Computed values

crystal, space group, case, functional, shear modulus [GPa], Young's modulus of elasticity [GPa]
hexagonal Mn1 Nb1 Si1, P-62m, -, PBE, 110.2, 276
orthorhombic Ga1 La1 Mg1, Imma, non-spin-polarized, r2SCAN, 34.5, 85.2
layered perovskite Li2SrTa2O7, I4/mmm, -, r²SCAN+rVV10, 87, 210
LaMgCoIn4, P4/mmm, -, r2SCAN, 42, 105
cubic Pt1 Y1, Pm-3m, -, PBE, 39, 104
Eu2Ga3Si, P6/mmm, -, r2SCAN, 50, 116
tetragonal Li1 Rb1 Se1, P4/nmm, -, PBE, 13.2, 33
orthorhombic Cu2 Eu1, Imma, -, r2SCAN, 26, 69